crystal & case & method & remark & result \\
\hline
CO$_{2}$* → CO* + O* on Ni/Si-terminated NiSi(111) with 8.6 CO per nm² already adsorbed & lateral cell area: 1.16 nm² & harmonic transition-state theory on rev-vdW-DF2 & this method missed its lab check on clean surfaces' barriers; the layer rearranges into a higher form than its reference, and a lower one may exist & log10(k$_{f}$/s⁻¹) at 200 °C 9.1; log10(k$_{f}$/s⁻¹) at 300 °C 9.8; log10(k$_{f}$/s⁻¹) at 400 °C 10.3 \\
*CHCHCHC → *CCHCHC + *H on Ni$_{2}$Al$_{3}$(10$\bar{1}$1) (Al-terminated) & - & harmonic transition-state theory on r2SCAN+rVV10//rev-vdW-DF2 & the same calculation in rev-vdW-DF2 missed its lab check on barriers & log10(k$_{f}$/s⁻¹) at 200 °C -3.4; log10(k$_{f}$/s⁻¹) at 300 °C -0.4; log10(k$_{f}$/s⁻¹) at 400 °C 1.7; log10 of the reverse rate constant in s⁻¹ at 300 °C, per site at unit coverages 0.6 \\
the reaction SiH2OH* → SiH2* + OH* on Mo/Si-terminated tetragonal MoSi2(110) & - & harmonic transition-state theory on optB88-vdW//rev-vdW-DF2 & the same calculation in rev-vdW-DF2 missed its lab check on barriers & log10(k$_{f}$/s⁻¹) at 200 °C 5.2; log10(k$_{f}$/s⁻¹) at 300 °C 6.4; log10(k$_{f}$/s⁻¹) at 400 °C 7.2; log10 of the reverse rate constant in s⁻¹ at 300 °C, per site at unit coverages 6.7 \\
CH$_{3}$CH$_{2}$CH$_{2}$C* dissociation to CH$_{3}$CH$_{2}$CHC* + H* at the (100) surface of iridium & - & harmonic transition-state theory on optB88-vdW//rev-vdW-DF2 & the same calculation in rev-vdW-DF2 missed its lab check on barriers & log10(k$_{f}$/s⁻¹) at 200 °C 6.7; log10(k$_{f}$/s⁻¹) at 300 °C 7.9; log10(k$_{f}$/s⁻¹) at 400 °C 8.7; log10 of the reverse rate constant in s⁻¹ at 300 °C, per site at unit coverages 6.6 \\
reaction Ti(NH3)Cp2* → Ti(NH2)Cp2* + H* on N/Ti-terminated TiN(100) & - & harmonic transition-state theory on rev-vdW-DF2 & this method missed its lab check on barriers; the barrier may be far too high, as the path may not begin at the reactant's lowest pose & log10(k$_{f}$/s⁻¹) at 200 °C 5.4; log10(k$_{f}$/s⁻¹) at 300 °C 6.7; log10(k$_{f}$/s⁻¹) at 400 °C 7.5; log10 of the reverse rate constant in s⁻¹ at 300 °C, per site at unit coverages -0.5 \\
reaction Si3H8* → SiH3SiH2* + SiH3* on Si-terminated CoSi2(111) precovered with 2.7 Me-amd per nm² & 1.49 nm² cell, Me-amd: N,N'-dimethylacetamidinate & harmonic transition-state theory on optB88-vdW//rev-vdW-DF2 & the same calculation in rev-vdW-DF2 missed its lab check on clean surfaces' barriers; the layer has a lower arrangement that the search missed; the barrier may be too high, as the path starts above the reactants' lowest state; the layer rearranges into a higher form than its reference, and a lower one may exist & log10(k$_{f}$/s⁻¹) at 200 °C -1.0; log10(k$_{f}$/s⁻¹) at 300 °C 1.2; log10(k$_{f}$/s⁻¹) at 400 °C 2.8; base-10 logarithm of the reaction probability per incident gas molecule at 300 °C, if not blocked by the layer -9.9 \\
reaction Rh(CH2CHCHCH2)(Cp)* → Rh(CH2CHCHCH)(Cp)* + H* on Rh(111) precovered with 5.7 NH per nm² & lateral cell area: 1.57 nm² & harmonic transition-state theory on optB88-vdW//rev-vdW-DF2 & the same calculation in rev-vdW-DF2 missed its lab check on clean surfaces' barriers; an adsorbate's ring lies on the surface, and has nearly left its metal; an adsorbed state may be short-lived; may be too fast, as any rise to the separated fragments isn't counted & log10(k$_{f}$/s⁻¹) at 200 °C 4.1; log10(k$_{f}$/s⁻¹) at 300 °C 5.7; log10(k$_{f}$/s⁻¹) at 400 °C 6.7 \\
MoOCl$_{3}$* → MoCl$_{3}$* + O* on Mo(110) precovered with 14.3 Zn/nm² & lateral cell area: 1.12 nm² & harmonic transition-state theory on optB88-vdW//rev-vdW-DF2 & the same calculation in rev-vdW-DF2 missed its lab check on clean surfaces' barriers; may be too fast, as any rise to the separated fragments isn't counted & log10(k$_{f}$/s⁻¹) at 200 °C -4.6; log10(k$_{f}$/s⁻¹) at 300 °C -1.5; log10(k$_{f}$/s⁻¹) at 400 °C 0.6; log10 of the reaction probability per incident gas molecule at 300 °C -3.8 \\
the reaction Al(CH3CH(CH2)CH3)2Cl* → Al(CH3CH(CH2)CH3)Cl* + CH3CH(CH2)CH3* on Al-terminated D023-ZrAl3(110) & - & harmonic transition-state theory on optB88-vdW//rev-vdW-DF2 & the same calculation in rev-vdW-DF2 missed its lab check on barriers; no saddle, as the path falls straight to the products & log10(k$_{f}$/s⁻¹) at 200 °C 13.0; log10(k$_{f}$/s⁻¹) at 300 °C 13.1; log10(k$_{f}$/s⁻¹) at 400 °C 13.0; log10 of the reverse rate constant in s⁻¹ at 300 °C, per site at unit coverages 9.7; log10 of the reaction probability per incident gas molecule at 300 °C 0.0 \\
reaction Ru(C6H6)(chd)* → Ru(cyclo[CH2CHCHCHCHCH])(C6H6)* + H* on Al-terminated RuAl(100) precovered with 4.3 C2H5 per nm² & 1.61 nm² cell, chd: 1,3-cyclohexadiene & harmonic transition-state theory on optB88-vdW//rev-vdW-DF2 & the same calculation in rev-vdW-DF2 missed its lab check on clean surfaces' barriers; may be too fast, as any rise to the separated fragments isn't counted & log10(k$_{f}$/s⁻¹) at 200 °C 2.4; log10(k$_{f}$/s⁻¹) at 300 °C 4.2; log10(k$_{f}$/s⁻¹) at 400 °C 5.4; base-10 logarithm of the reaction probability per incident gas molecule at 300 °C, if not blocked by the layer -7.3 \\
reaction Al(CH3CH(CH2)CH3)2(Me-amd)* → Al(CH3CH(CH2)CH3)(Me-amd)* + CH3CH(CH2)CH3* on Al-terminated NiAl(100) & Me-amd: N,N'-dimethylacetamidinate & harmonic transition-state theory on r2SCAN+rVV10//rev-vdW-DF2 & the same calculation in rev-vdW-DF2 missed its lab check on barriers; the saddle is mainly another motion than the bond's breaking & log10(k$_{f}$/s⁻¹) at 200 °C 11.9; log10(k$_{f}$/s⁻¹) at 300 °C 12.0; log10(k$_{f}$/s⁻¹) at 400 °C 12.1; log10 of the reverse rate constant in s⁻¹ at 300 °C, per site at unit coverages 3.1; log10 of the reaction probability per incident gas molecule at 300 °C 0.0 \\
reaction Al(CH3)(Cp)* → Al(Cp)* + CH3* on Al/Cu-terminated θ-CuAl2(101) & - & harmonic transition-state theory on rev-vdW-DF2 & this method missed its lab check on barriers & log10(k$_{f}$/s⁻¹) at 200 °C 5.8; log10(k$_{f}$/s⁻¹) at 300 °C 6.9; log10(k$_{f}$/s⁻¹) at 400 °C 7.7; log10 of the reverse rate constant in s⁻¹ at 300 °C, per site at unit coverages 6.0 \\
dissociation of adsorbed N₂H₄ into adsorbed NH₂NH and H on PF₃-precovered Ru(0001) (2.9 PF₃ per nm²) & supercell area of 1.02 nm² & harmonic transition-state theory on optB88-vdW//rev-vdW-DF2 & the same calculation in rev-vdW-DF2 missed its lab check on clean surfaces' barriers & log10(k$_{f}$/s⁻¹) at 200 °C 4.4; log10(k$_{f}$/s⁻¹) at 300 °C 6.0; log10(k$_{f}$/s⁻¹) at 400 °C 7.1; log10 of the reverse rate constant in s⁻¹ at 300 °C, per site at unit coverages 0.7 \\
CH$_{4}$* → CH$_{3}$* + H* on Co/Si-terminated CoSi(100) with 6.8 CH$_{3}$ per nm² already adsorbed & lateral cell area: 1.17 nm² & harmonic transition-state theory on RPBE//rev-vdW-DF2 & the reactant is unbound in this method, so this means little & log10(k$_{f}$/s⁻¹) at 200 °C -4.1; log10(k$_{f}$/s⁻¹) at 300 °C -1.6; log10(k$_{f}$/s⁻¹) at 400 °C 0.2 \\
CHCOH* → CCOH* + H*, Al/Cu-terminated η2-CuAl(001), axes b < c < a & - & harmonic transition-state theory on r2SCAN+rVV10//rev-vdW-DF2 & the same calculation in rev-vdW-DF2 missed its lab check on barriers & log10(k$_{f}$/s⁻¹) at 200 °C -0.8; log10(k$_{f}$/s⁻¹) at 300 °C 1.6; log10(k$_{f}$/s⁻¹) at 400 °C 3.3; log10 of the reverse rate constant in s⁻¹ at 300 °C, per site at unit coverages 4.5; log10 of the reaction probability per incident gas molecule at 300 °C 0.0 \\
rearrangement of adsorbed Ta(CH$_{3}$O)$_{5}$(NH$_{3}$) to adsorbed Ta(CH$_{3}$OH)(CH$_{3}$O)$_{4}$(NH$_{2}$) on the N-terminated (10$\bar{1}$1) surface of ε-TaN & - & harmonic transition-state theory on optB88-vdW//rev-vdW-DF2 & the same calculation in rev-vdW-DF2 missed its lab check on barriers; the barrier may be too low, as DFT didn't follow the whole path; a much lower path may exist & log10(k$_{f}$/s⁻¹) at 200 °C -6.5; log10(k$_{f}$/s⁻¹) at 300 °C -3.1; log10(k$_{f}$/s⁻¹) at 400 °C -0.8; log10(k_−1/s⁻¹), reverse step, T = 300 °C 1.9 \\
reaction Ti(CH3)(Cp)* → Ti(Cp)* + CH3* on Si/Ti-terminated C54-TiSi2(131) (axes a < b < c) & - & harmonic transition-state theory on rev-vdW-DF2 & this method missed its lab check on barriers & log10(k$_{f}$/s⁻¹) at 200 °C 2.2; log10(k$_{f}$/s⁻¹) at 300 °C 4.1; log10(k$_{f}$/s⁻¹) at 400 °C 5.5; log10 of the reverse rate constant in s⁻¹ at 300 °C, per site at unit coverages 9.9 \\
the reaction SiH3Cl* → SiH2Cl* + H* on Si-terminated NbSi2(10-12) precovered with 5.2 I per nm² & 1.53 nm² cell & harmonic transition-state theory on r2SCAN+rVV10//rev-vdW-DF2 & the same calculation in rev-vdW-DF2 missed its lab check on clean surfaces' barriers; the saddle has no imaginary mode on a rigid slab; the layer rearranges into a higher form than its reference, and a lower one may exist; getting through the layer probably has a higher barrier & log10(k$_{f}$/s⁻¹) at 200 °C 10.3; log10(k$_{f}$/s⁻¹) at 300 °C 10.4; log10(k$_{f}$/s⁻¹) at 400 °C 10.5; log10 of the reverse rate constant in s⁻¹ at 300 °C, per site at unit coverages 7.0; base-10 logarithm of the reaction probability per incident gas molecule at 300 °C, if not blocked by the layer -1.2 \\
AlH(CH$_{3}$)$_{2}$(a) → AlH(CH$_{3}$)(a) + CH$_{3}$(a) on Al-terminated Al$_{3}$Ta(110) with 8.6 adsorbed CH$_{3}$O per nm² & lateral cell area: 1.4 nm² & harmonic transition-state theory on rev-vdW-DF2 & this method missed its lab check on clean surfaces' barriers; the surface itself rearranges; the layer rearranges into a higher form than its reference, and a lower one may exist; an adsorbed state may be short-lived; the layer has a lower arrangement that the search missed; only an estimate, as no saddle converged & log10(k$_{f}$/s⁻¹) at 200 °C -0.6; log10(k$_{f}$/s⁻¹) at 300 °C 1.5; log10(k$_{f}$/s⁻¹) at 400 °C 3.0 \\
reaction WH2Cp2* + H* → WH2(Cp)* + CpH* on W(110) & - & harmonic transition-state theory on optB88-vdW//rev-vdW-DF2 & the same calculation in rev-vdW-DF2 missed its lab check on barriers; an adsorbate's ring lies on the surface, and has nearly left its metal; the saddle is only one stage's, and another may be higher; the barrier may be far too high, as the path may not begin at the reactant's lowest pose; DFT didn't follow the whole path & base-10 logarithm of the per-site forward rate constant in s⁻¹ at 200 °C and unit coverages -1.9; base-10 logarithm of the per-site forward rate constant in s⁻¹ at 300 °C and unit coverages 0.7; base-10 logarithm of the per-site forward rate constant in s⁻¹ at 400 °C and unit coverages 2.5 \\
the reaction Hf(NH3)Br4* → HfBr4* + NH3* on Hf/N-terminated HfN(100) & - & harmonic transition-state theory on RPBE//rev-vdW-DF2 & a stray imaginary mode, so a lower structure may lie near; no saddle was found on the path & log10(k$_{f}$/s⁻¹) at 200 °C 8.9; log10(k$_{f}$/s⁻¹) at 300 °C 10.3; log10(k$_{f}$/s⁻¹) at 400 °C 11.3; log10 of the reverse rate constant in s⁻¹ at 300 °C, per site at unit coverages 11.0 \\
the reaction Si3H8* → SiH3SiH2* + SiH3* on Si-terminated tetragonal WSi2(112) precovered with 14.5 F per nm² & 1.24 nm² cell & harmonic transition-state theory on optB88-vdW//rev-vdW-DF2 & the same calculation in rev-vdW-DF2 missed its lab check on clean surfaces' barriers; the surface itself rearranges; the layer rearranges into a lower form than its reference; the layer has a lower arrangement that the search missed; counts from the reactant's rearranged layer; may include a further rebuilding of the surface; a lower path may have been missed; only an estimate, as no saddle converged & log10(k$_{f}$/s⁻¹) at 200 °C -17.0; log10(k$_{f}$/s⁻¹) at 300 °C -12.2; log10(k$_{f}$/s⁻¹) at 400 °C -8.9 \\